DFT results

formula & space group & method & computed least direct gap by G0W0 with spin-orbit coupling [eV] & computed excess of the least direct gap over the band gap by G0W0 with spin-orbit coupling [eV] \\
\hline
LiSbSe2 & Fd-3m & G0W0 from r2SCAN (with r2SCAN's spin-orbit coupling added) & 1.78 & 0.19 \\